Computed values

Calculations on NH$_2$NH on the hfac-covered Ir(111) surface (1.9 hfac nm⁻²) (1.61 nm² cell, hfac: hexafluoroacetylacetonate) with r2SCAN+rVV10//rev-vdW-DF2 (remark: the same calculation in rev-vdW-DF2 missed its lab check on clean surfaces) yield a formation energy (reference species: NH$_3$(g), H$_2$(g)) of 0.01 eV.
With r2SCAN on HSE06 geometries, we obtain for P on Si's site next to Ti on Hf's site in HfSiO4 (I41/amd) (charge 0, spin 1/2, about C2v symmetry, nucleus: Hf with 8 O at 2.11 to 2.27 Å, 3.71 Å from the atom with the most spin, mean of 2 alike) a Voronoi atomic spin population ρ of 0.005 electrons.
With PBEsol on HSE06 geometries, we obtain for an O vacancy with added Cl (charge +3; 0.5 Å into the amorphous SiO2 from the interface; nearest its centre are Cl at 0.0 Å, O at 1.7 Å and O at 2.4 Å) in a stack of orthorhombic Hf0.5Zr0.5O2(100) on amorphous SiO2 (remark: atoms' shifts narrowly missed their lab check; one small model of the interface; the alloy is an ordered stand-in) a defect-induced initial-state Zr 3d CLS of a single atom at 3.1 Å from the centre of the defect of 0.70 eV, a defect-induced initial-state O 1s CLS of a single atom at 3.2 Å from the centre of the defect of 0.77 eV, a defect-induced initial-state Si 2p CLS of a single atom at 3.2 Å from the centre of the defect of 1.11 eV, an initial-state contribution to the defect-induced O 1s binding-energy shift ΔE$_B$, averaged over 2 atoms at a distance of 3.3 Å from the defect center of 0.67 eV, a defect-induced initial-state O 1s CLS of a single atom at 3.4 Å from the centre of the defect of 0.65 eV and an initial-state O 1s binding-energy shift caused by the defect (one atom 3.5 Å from the defect's centre, the 4th highest in value of 4 sorts there) of 0.63 eV.
Calculations on ZnSe (F-43m) with Al on 3.12% of the Zn sites (6.9×10²⁰ cm⁻³) (periodic array of neutral dopants, at the undoped r2SCAN lattice, no spin-orbit coupling) with TASK on r2SCAN geometries (remark: not checked against measurements; the sampled k-points may miss some valleys) yield a Fermi level referenced to the CBM in the charged, jellium-compensated undoped cell with as many conduction electrons of 1.044 eV.
With HSE, we obtain for O_i defect in amorphous In-Ga-Zn oxide, cation ratio In:Ga:Zn = 2:1:1 (remark: a learned potential made the glass; not checked against measurements; it may sooner change its charge at most sites; a lower hop is often missed) a standard deviation over sites of the lowest single-hop barrier (charge -2, the spare oxide ion moves on) of 0.30 eV and a standard deviation over sites of the lowest single-hop barrier (charge 0, the O-O bond passes to another pair of O) of 0.25 eV.
With r²SCAN, we obtain for the Hf$_{Al}$-Hf$_{Al}$ complex in corundum (Al$_2$O$_3$) (in the q = -2 charge state) (remark: such values missed their lab check) an initial-state ΔBE(O 1s) vs. defect-free crystal (single atom at r = 1.5 Å from defect center) of -1.28 eV, an O 1s binding-energy shift from the defect-free crystal in the initial-state approximation (average of 2 atoms 2.4 Å from the defect center) of -0.92 eV, an initial-state ΔBE(O 1s) vs. defect-free crystal (single atom at r = 2.5 Å from defect center) of -0.61 eV, an initial-state ΔBE(O 1s) vs. defect-free crystal (single atom at r = 2.6 Å from defect center) of -0.85 eV, an initial-state ΔBE(O 1s) vs. defect-free crystal (single atom at r = 3.0 Å from defect center) of -0.74 eV and an O 1s binding-energy shift from the defect-free crystal in the initial-state approximation (average of 3 atoms 3.1 Å from the defect center) of -0.74 eV.
With r2SCAN on HSE06 geometries, we obtain for Ag$_{Hf}$ in monoclinic HfO$_2$ (P2$_1$/c) (charge 0, spin 1/2, about C1 symmetry, nucleus: O with 3 Hf at 2.06 to 2.16 Å and 1 O at 2.36 Å, 2.36 Å from the atom with the most spin) a ¹⁷O quadrupolar coupling constant C$_Q$ of -2.81 MHz and a Voronoi atomic spin population ρ of 0.202 electrons.
Calculations on the gas-phase ion-pair formation e⁻ + Y(NH2)(NEtMe)2 → Y(NH2)(NEtMe)⁻ + NEtMe⁺ (rearranged) + e⁻ with ωB97M-V//ωB97X-D3(BJ) (remark: not checked against measurements) yield a thermochemical onset at 0 K of 8.05 eV.
Calculations on Sb$_{N}$ in tetragonal Ta$_4$N$_5$ (I4/m) (lowest-energy inequivalent site, rich limits bounded by the elemental phases or spontaneous vacancy formation, competing compounds not considered) with optB86b-vdW on r2SCAN geometries (remark: not checked against measurements) yield a Sb impurity formation energy in the Ta-rich limit, referenced to bulk Sb of 5.32 eV and a Sb impurity formation energy in the N-rich limit, referenced to bulk Sb of 7.36 eV.
Calculations on a 4-atom Mg cluster on θ-TaN(0001) with a full layer of NH in the sites of the next N (without surface reaction) with GGA-PBEsol (remark: the same calculation in r2SCAN+rVV10 missed its lab check; rests on an intact structure that is metastable against reacting with the surface; an idealized termination) yield an energy change on going from the flat-lying to the heaped or upright form of -0.12 eV.
Calculations on missing O atom with S added, near the boundary of amorphous La$_2$O$_3$ on amorphous SiO$_2$ (within non-crystalline La$_2$O$_3$, 0.5 Å from interface no. 1) with r²SCAN (remark: one site in one model; the glass itself may hold the carrier; includes a wider rearrangement of the stack; the same calculation in HSE06 missed its lab check) yield an ε(+2/0) − E$_{VBM}$, a-La$_2$O$_3$ of 0.91 eV.
With DD-RSH-CAM, we obtain for Re$_{In}$ in monoclinic ordered In$_{0.125}$Al$_{0.875}$N (Cm) (atomically ordered alloy) (remark: spin-orbit coupling matters here, and is left out; less sure for a partly filled d or f shell) a (+4/+3) level relative to the valence band maximum of 0.50 eV, a (+4/+3) level's depth below the conduction band minimum of 4.71 eV, a (+3/+2) level relative to the valence band maximum of 0.92 eV, a (+3/+2) level's depth below the conduction band minimum of 4.29 eV, a (+2/+1) level relative to the valence band maximum of 2.87 eV and a (+2/+1) level's depth below the conduction band minimum of 2.35 eV.
With LAK on r2SCAN geometries, we obtain for an O atom (neighbours Ga at 1.89 Å (which has 5 O), Ga at 1.91 Å (3 O), Ga at 2.03 Å (5 O), Zn at 2.38 Å (5 O); 2.5 Å from the defect) at an O vacancy with two H 2.3 and 2.4 Å away (charge +1; as H2; the missing O was bonded to 3 Ga; the metals nearest to the vacant site are Ga at 1.7 Å, Ga at 2.6 Å, Ga at 2.8 Å, Ga at 2.9 Å and Ga at 3.4 Å) in amorphous Ga-Zn-O with Ga:Zn = 5:1 (remark: not checked against measurements; a learned potential made the glass; this form is never the stable one in HSE06) an isotropic component of the ¹⁷O hyperfine tensor of -66.2 MHz, a smallest-magnitude ¹⁷O A-tensor principal component of -56.0 MHz, an intermediate-magnitude principal value of the ¹⁷O hyperfine tensor of -56.6 MHz and a principal ¹⁷O HFCC (largest in magnitude) of -86.1 MHz.
With DD-RSH-CAM, we obtain for Se on F's site in rutile MgF2 (P42/mnm) a shortest Se–Mg bond length, q = -1 of 2.34 Å and a Se dopant offset from the lattice site at q = -1 of 0.64 Å.
With r2SCAN+rVV10//rev-vdW-DF2, we obtain for the reaction Ti(CH3CH(CH2)O)* → Ti* + CH3CH(CH2)O* on Si/Ti-terminated C54-TiSi2(131) (axes a < b < c) (remark: this method puts whole depositions too far uphill) a reaction energy at infinite separation of the adsorbed species of 0.52 eV.
With G0W0@ωB97X-D3(BJ)//ωB97X-D3(BJ), we obtain for gaseous HfCp2 (name: bis(cyclopentadienyl)hafnium) (remark: not checked against measurements; a ground state's spin is unsure) a BE of occupied level 13 (levels counted from the highest, degeneracies grouped) of 22.4 eV, a BE of occupied level 14 (levels counted from the highest, degeneracies grouped) of 26.7 eV, a BE of occupied level 15 (levels counted from the highest, degeneracies grouped) of 38.2 eV and a BE of occupied level 16 (levels counted from the highest, degeneracies grouped) of 39.0 eV.
Calculations on the aqueous conversion of [Ce(H2PO4)3(H2O)6] (tricapped trigonal prismatic, doublet, ligand bound by 3 phosphoryl O, protonated at phosphoryl O ×6) to [Ce(H2PO4)3(H2O)4] (pentagonal bipyramidal, doublet, ligand bound by 3 phosphoryl O, protonated at phosphoryl O ×6) (balanced by liquid water; ligand, in any protonation state: phosphate) with r2SCAN-D4/SMD//B3LYP-D4 with no outer waters (remark: not checked against measurements; Ce's f orbital was held fixed, which can move it by several kJ/mol) yield a Gibbs energy change under standard-state conditions at 25 °C of 16.7 kJ mol⁻¹.
With HSE06 on r2SCAN geometries, we obtain for an In atom (bonded to 5 O; 3.55 Å from the defect) at an O vacancy holding one H (charge -1; as H on metal; the missing O was bonded to 2 In and 1 Ga; nearest metals Ga at 1.9 Å, In at 2.2 Å, In at 2.3 Å, In at 3.0 Å and In at 3.6 Å) in amorphous In-Ga oxide (In:Ga = 2:1) (remark: such values missed their lab check, which had only other elements; a learned potential made the glass; it may ionize in a larger cell; metals trap two of the electrons, and in HSE06 such forms are almost never as stable as charge +1; includes a lasting rearrangement of the glass) a C_Q (e²qQ/h) of ¹¹⁵In of 259 MHz.
Calculations on the reaction O-Cu(dmap)* + H2O → O-Cu(OH)* + Hdmap (co-reactant's ligand exchange; following O-H* + Cu(dmap)2 → O-Cu(dmap)* + Hdmap; the grafted Cu is bonded to one O and one OH of the surface; dmap = 1-dimethylamino-2-propoxo) on hydroxylated α-cristobalite SiO$_2$(101) with 4.9 single silanols per nm² (1.63 nm² surface cell) with RPBE//r2SCAN+rVV10 (remark: r2SCAN+rVV10 missed its lab check on barriers; the reference surface relaxed to a lower form) yield an E$_a$ (relative to the adsorbed state) of 0.90 eV, an apparent barrier referenced to separated reactants of 0.52 eV, a reverse reaction barrier relative to the adsorbed product state of 0.48 eV and an overall reaction barrier, maximum energy rise from any state to a subsequent state, including product desorption of 0.96 eV.
Calculations on rhenium in place of an iridium atom in amorphous Ir$_{45}$Ta$_{55}$ (site-averaged) with RPBE on r2SCAN geometries (remark: the same calculation in r2SCAN missed its lab check; a learned potential made the glass; only 2 sites gave a value; sites were chosen for an easy hop of the host's atom) yield a ΔQ relative to Ir self-diffusion (ΔE$_m$ − E$_b$, vacancy mechanism, E$_b$ > 0 for attraction) of 0.03 eV.
With r²SCAN, we obtain for a Zn atom (neighbours O at 1.99, 2.01 and 2.06 Å; H at 1.56 Å; nearest metal Zn at 3.03 Å; 1.56 Å from the defect) at an O vacancy holding two H (charge 0; as two H on metals; the missing O was bonded to 3 In and 1 Zn; nearest metals In at 2.0 Å, In at 2.1 Å, Zn at 2.5 Å, In at 2.6 Å and Zn at 3.2 Å) in amorphous multicomponent oxide with In, Ga and Zn cations in a mole ratio of 2:1:3 (remark: such values missed their lab check; a learned potential made the glass) a ⁶⁷Zn NMR quadrupolar coupling parameter C_Q of -23.6 MHz and an asymmetry parameter of the nuclear quadrupole interaction of 0.85.
Calculations on an O atom (bonded to 4 In; 2.78 Å from the defect) at an O vacancy with one H 2.6 Å away (charge -1; as H on metal; the missing O was bonded to 4 In; the metals nearest to the vacant site are In at 1.8 Å, In at 2.1 Å, In at 2.3 Å, In at 3.0 Å and In at 3.9 Å) in am-In$_2$O$_3$ with r²SCAN (remark: such values missed their lab check; a learned potential made the glass; it may ionize in a larger cell; metals trap two of the electrons, and in HSE06 such forms are almost never as stable as charge +1) yield a C_Q(¹⁷O) of 3.11 MHz and an asymmetry parameter of the nuclear quadrupole interaction of 0.49.
With harmonic transition-state theory on optB88-vdW//rev-vdW-DF2, we obtain for the reaction Rh(acac)(cod)* + O* → Rh(cyclo[CCH2CH2CHCHCH2CH2CH])(acac)* + OH* on Rh(211) (acac: acetylacetonate, cod: 1,5-cyclooctadiene) (remark: the same calculation in rev-vdW-DF2 missed its lab check on barriers; an adsorbate's ring lies on the surface, and has nearly left its metal) a log10 of the site-normalized backward rate constant in s⁻¹ at unit coverages, 300 °C of -1.5.
Calculations on an ordered monolayer of the thiol C11H25NS (R-SH → RS* + H*, R = 11-aminoundecyl, H* on a surface anion) on clean rutile SnO$_2$(110) slab (packing density 2.33 molecules/nm², 1 per supercell) with BEEF-vdW on rev-vdW-DF2 geometries (remark: this kind of calculation missed its lab check; sensitive to the slab's thickness; such changes were mostly too negative) yield a coating-induced vacuum level shift without band bending of -1.74 eV.